DFT results

r²SCAN gives Au substituting for Ge in beta-Ge3N4 [P63/m] (1 in 18) (remark: doubtful) a computed largest gap near EF of 1.020 eV.